DFT results

[RPBE + transition-state theory with r²SCAN vibrations] CaSi2 (R-3m), 0.2 at.% excess Ca (remark: the same calculation in r2SCAN missed its lab check on diffusion in compounds; a lower path may exist): Arrhenius activation energy at 300 °C of the net-transport (not tracer) diffusivity of whole formula units (in the basal plane) = 3.02 eV, log10 of the net-transport (not tracer) diffusivity of whole formula units in cm²/s at 100 °C (in the basal plane) = -35.5, log10 of the net-transport (not tracer) diffusivity of whole formula units in cm²/s at 300 °C (in the basal plane) = -23.0, log10 of the net-transport (not tracer) diffusivity of whole formula units in cm²/s at 400 °C (in the basal plane) = -19.1
[rev-vdW-DF2//r²SCAN+rVV10] O-covered Cu(110) at a coverage of 1.4 O atoms/nm², starting from the clean surface, 0.72 nm² slab cell (remark: r2SCAN+rVV10 missed its lab check on level shifts): work function = 4.94 eV, change in work function from the unmodified surface = 0.21 eV
[HISS] two H on one O site, (2H)_O, in amorphous InGaZnO₄ with a low density of 5.53 g/cm³ (remark: a learned potential made the glass; not checked against measurements): standard deviation over sites of the lowest single-hop barrier (charge 0, H moves among the metals) = 0.53 eV, standard deviation over sites of the lowest single-hop barrier (charge 0, from two H on metals to H2) = 0.41 eV, standard deviation over sites of the lowest single-hop barrier (charge 0, from two H on metals to one H on metal and a hydroxyl) = 0.71 eV
[r²SCAN ΔSCF on HSE06 geometries] bilayer of a-HfO₂ on top of a-InGaZn₄O₇, O atom (bonded to 1 H at 0.97 Å, 1 Zn at 1.98 Å and 1 Hf at 2.24 Å; bonded to the added H; 1.2 Å into the amorphous InGaZn4O7 from the interface) at an O vacancy with added NH (charge +4; 0.4 Å into the amorphous InGaZn4O7 from the interface) in a stack (remark: atoms' shifts narrowly missed their lab check; one small model of the interface; includes a wider rearrangement of the stack; atoms move off their sites; the passivant doesn't stay bonded at the defect): core-level O 1s binding-energy shift (relative to the same atom without the defect) = 2.29 eV
[r2SCAN meta-GGA] the Ir adatom on Ir/Si-terminated MnP-type IrSi(010), ideal cut (remark: this method missed its lab check on pure metals' adatoms; the perfect crystal would probably distort at 0 K; may include the magnetism of the slab's underside; uses lower magnetic states in which it wasn't relaxed; this ideal face wouldn't be stable in equilibrium; the crystal distorts easily, so it may depend on the cell): migration barrier (along [100]) = 1.30 eV
[r2SCAN meta-GGA] fcc Al bicrystal with substitutional Ga at its Σ5 (210)[001] symmetric tilt boundary, 32-site bicrystal (narrowest width 4.0 Å, GBs 15 Å apart) with one Ga per 0.18 nm² of GB, stretched normal to the GB plane at 0 K with the lateral cell vectors frozen, strain defined with respect to the clean GB cell's length: distance between the Al-Al neighbours that the load stretches most (at 0% strain) = 3.07 Å, radius of the largest void, to the nearest nucleus (at 0% strain) = 2.3 Å
[r²SCAN+rVV10] 3-hexyne adsorbed on hydroxylated α-Al2O3(0001), with 15.3 bridging OH per nm², adsorbed without dissociation, 0.73/nm²: deformation energy of the surface = 0.03 eV, deformation energy of the adsorbate = 0.01 eV, interaction energy of the deformed adsorbate and surface = -0.81 eV, nonlocal dispersion term of the adsorption energy = -0.38 eV
[DD-r²SCAN] hexagonal La₂O₃ (P3̄m1, trigonal), O-site F (FO), lowest formation energy configuration for each q (remark: its two charges lie on unlike sites or axes; not checked against measurements): transition level above valence band (+1/-1) = 5.56 eV, pressure coefficient of the transition level's height above the valence band (+1/-1) = 13 meV/GPa, pressure coefficient of the transition level's depth below the conduction band (+1/-1) = -10 meV/GPa
[r²SCAN+rVV10] β-Si₃N₄(0001) with NH₂ and NH coverages of 6.0 and 6.0 nm⁻², band of the antisymmetric deformation of CH3 bonded to N (8 modes per cell) at the reacting site after the step N-H* + HfCp(NMe2)3 → N-Hf(C5H5)(NMe2)2* + HNMe2, 1.5 nm² per periodic cell (remark: such values missed their lab check in r2SCAN+rVV10; the product may have lower forms): harmonic wavenumber (intensity-weighted mean) = 1482 cm-1, harmonic wavenumber with D in place of H = 1066 cm-1
[ωB97M-V//ωB97X-D3(BJ)] vapor-phase elimination of atomic Cl from TaHCl₂ to give TaHCl (remark: not checked against measurements; a ground state's spin is unsure): bond dissociation energy at 0 K = 5.30 eV
[r²SCAN + T-matrix and Boltzmann transport] wurtzite AlN (P6₃mc, hexagonal), Al-site Mo (MoAl), charge state +1, 2 unpaired electrons, free-carrier scattering neglected, defect concentration 1 × 10²⁰ cm⁻³, directionally averaged (remark: this method missed its lab check on dopants that give free carriers; the defect's scattering is probably a little low; leaves out scattering by the defect's spin or reorientation): lattice thermal conductivity at 200 K = 185 W/(m K), lattice thermal conductivity at 400 K = 107 W/(m K), lattice thermal conductivity at 600 K = 76.8 W/(m K)
[LAK on r²SCAN geometries] a-In–Ga–Zn–O with cation ratio In:Ga:Zn = 1:1:4, In atom (bonded to 6 O; 3.90 Å from the defect) at an O vacancy holding one H (charge +1; as H on metal; the missing O was bonded to 1 In and 2 Zn; nearest metals Zn at 1.8 Å, In at 2.0 Å, Zn at 3.0 Å, Zn at 3.1 Å and Ga at 3.1 Å) (remark: such values missed their lab check, which had only other elements; a learned potential made the glass): quadrupole coupling C_Q of ¹¹⁵In = 138 MHz
[ωB97M-V//ωB97X-D3(BJ)] gaseous Co(acac)⁺, cation of: (acetylacetonato)cobalt: ground-state spin multiplicity = 4
[HSE06 on r²SCAN geometries] amorphous In-Ga oxide (In:Ga = 1:5), Ga atom (bonded to 4 O; 3.39 Å from the defect) at an O vacancy (charge +2; the missing O was bonded to 3 Ga; nearest metals Ga at 2.1 Å, Ga at 2.6 Å, Ga at 2.7 Å, Ga at 3.1 Å and Ga at 3.4 Å) (remark: such values missed their lab check; a learned potential made the glass; includes a lasting rearrangement of the glass): quadrupole coupling C_Q of ⁷¹Ga = 16.0 MHz
[r2SCAN meta-GGA] alpha-quartz SiO₂ (P3₂21, trigonal), Si-site P next to the F interstitial (P_Si–Fᵢ), charge +1, C1 symmetry, local vibrational mode: the only one, mainly a stretch of O-P (remark: its lab check passed, but had no case like this; may lie within the host's longitudinal optical band): harmonic wavenumber = 1254 cm-1
[rev-vdW-DF2] bare Ag(111), ordered monolayer of the thiol C11H24S (R-SH → RS* + ½ H2, R = undecyl), 5.56 molecules per nm², 2 per cell (remark: not checked against measurements): work function of the uncoated surface = 4.77 eV
[RPBE//rev-vdW-DF2] the reaction AlCl* → Al* + Cl* on Ir(111) (remark: this method puts whole depositions too far uphill): reaction energy (each species adsorbed separately) = 1.50 eV
[HSE06 hybrid DFT] monoclinic HfO2 (P21/c), Mg on Hf's site next to interstitial H, charge 0, spin 1/2, about C1 symmetry, nucleus: O with 3 Hf at 2.08 to 2.15 Å and 1 O at 2.34 Å, 2.34 Å from the atom with the most spin (remark: this charge is never the stable one): net p spin on the atom (in its PAW sphere) = 0.203 electrons
[scalar-relativistic r²SCAN] an isolated pair of neutral Ti and Cr atoms, lowest electronic state found, relative to the separate atoms (remark: not checked against measurements; r2SCAN's free Ti atom has a configuration that isn't the lowest in CCSD(T)): interaction energy (0.8 Å apart) = 157.2 eV, interaction energy (0.9 Å apart) = 90.30 eV, interaction energy (1 Å apart) = 52.60 eV, interaction energy (1.1 Å apart) = 30.05 eV, interaction energy (1.2 Å apart) = 16.32 eV, interaction energy (1.3 Å apart) = 8.106 eV
[HSE06 hybrid DFT] N_O in amorphous In-Ga-Zn-O (In:Ga:Zn = 4:1:1), in place of an O atom that was bonded to four In atoms at 2.05, 2.18, 2.26 and 2.46 Å (remark: a learned potential made the glass; not checked against measurements, and a related check on crystals missed; a single hole may be bound too weakly; one site in one model): transition level below conduction band (+1/0) = 0.52 eV, transition level below conduction band (0/-1) = 0.19 eV, transition level above valence band (+1/0) = 1.69 eV, transition level above valence band (0/-1) = 2.02 eV
[r²SCAN+rVV10] GaN with 25% cation-site Er doping in the layered-hexagonal (h-BN-type) phase, layers held planar, unstressed, disorder represented by a single Ga₃₆Er₁₂N₄₈ quasirandom cell (remark: not checked against measurements): energy relative to the wurtzite phase = 309.4 meV per formula unit
[DFT (PBEsol)] cubic W (Im3̄m, cubic), substitutional Pd (W site) at the 1/2⟨111⟩ dislocation of screw character, slip vector 1/2⟨111⟩, line sense along ⟨111⟩, one defect per 8.2 Å of dislocation length (remark: the same calculation in r2SCAN missed its lab check): binding energy to the dislocation (positive if they attract) = 1.23 eV
[r²SCAN+rVV10] wurtzite GaN alloyed with B at 4.17% of the cation sites, (0001) film, equibiaxial strain -3%, one SQS realization, cell contents Ga₄₆B₂N₄₈ (remark: not checked against measurements): static permittivity perpendicular to c (at fixed strain) = 8.92, static permittivity along c (at fixed strain) = 10.36
[DFT-LDA] perovskite SrTiO₃ with 2 In substituting for Ti and 1 O vacancy per 8 formula units, zero-stress geometry in P1, lowest-energy atomic arrangement found, axes chosen so that a_pc ≤ b_pc ≤ c_pc (remark: not checked against measurements): lattice constant a = 3.870 Å, lattice constant b = 3.901 Å, lattice constant c = 3.955 Å, volume per formula unit = 59.72 Å³, mean bond angle at the anions that join octahedra = 165.2 degrees, largest deviation of a cell angle from 90° = 0.3 degrees
[r2SCAN meta-GGA] sigma-3 [11̄0] tilt boundary joining the (445̄) plane of one bcc Mo grain to the (2̄2̄7) plane of the other: shortest Mo-Mo distance = 2.48 Å
[r²SCAN-D4/SMD//B3LYP-D4 with no outer waters] ligand-exchange equilibrium [Sn(H₂O)₅]²⁺ + C₆H₅N₃ ⇌ [Sn(C₆H₅N₃)(H₂O)₃]²⁺ + 2 H₂O in water, ligand, in any protonation state: benzotriazole (remark: the same calculation in ωB97M-V/SMD missed its lab check; the method's mean absolute error on like measurements is 8.8 log units): log10 of the binding constant at 25 °C = -0.8
[CCSD(T)//ωB97X-D3(BJ)] gas-phase dissociation SeH(tBu) → Se(tBu) + H (remark: not checked against measurements): bond dissociation energy at 0 K = 3.24 eV
[r2SCAN meta-GGA] orthorhombic TiSi₂ (Fddd, orthorhombic), freestanding 0.81-nm-diameter nanowire oriented along the [010] direction, a < b < c setting, 30 atoms per wire unit cell, composition Ti₁₀Si₂₀, T = 300 K, transport along the wire axis (remark: not checked against measurements; partly reconstructed from the ideal cut; magnetic here, unlike the bulk, perhaps spuriously; functionals differ widely on its moments): ballistic conductance (Fermi level shifted by -0.2 eV) = 1.68 G₀, ballistic conductance (Fermi level shifted by -0.1 eV) = 1.63 G₀, ballistic conductance (Fermi level shifted by +0.1 eV) = 1.66 G₀, ballistic conductance (Fermi level shifted by +0.2 eV) = 2.19 G₀
[rev-vdW-DF2] cleavage of hydrogen from surface-bound CH₃, with CH₂ and H both staying adsorbed, on tetragonal WSi₂(112) terminated by silicon (remark: not checked against measurements; the surface itself rearranges): reaction energy (each species adsorbed separately) = 0.41 eV
[HSE06 hybrid DFT] wurtzite GaN with Mg on 16.7% of the cation sites and Si on 16.7% of the cation sites, stress-free, one quasi-random Ga32Mg8Si8N48 cell (remark: this method missed its lab check): calculated band gap (counting any defect levels) = 3.01 eV
[unimolecular rate theory on CCSD(T)//PBE0-D3(BJ)] gaseous Pt(CH2CHCH2)2, 10 Pa in N₂ diluent (100 Pa) (remark: the same calculation in ωB97M-V missed its lab check on main-group rates): log10 of an upper bound on the total one-step unimolecular decomposition rate in s⁻¹ (100 °C) = -17.8, log10 of an upper bound on the total one-step unimolecular decomposition rate in s⁻¹ (200 °C) = -9.8, log10 of an upper bound on the total one-step unimolecular decomposition rate in s⁻¹ (300 °C) = -4.7, log10 of an upper bound on the total one-step unimolecular decomposition rate in s⁻¹ (400 °C) = -1.0, temperature at which an upper bound on the total one-step unimolecular decomposition rate reaches 0.01 s⁻¹ = 370 °C
[r²SCAN-D4//ωB97X-D3(BJ)] gas-phase dissociative electron attachment e⁻ + Mo(NtBu)(NH2) → Mo(NH2)⁻ + NtBu (remark: not checked against measurements): thermochemical threshold energy at 0 K = 4.17 eV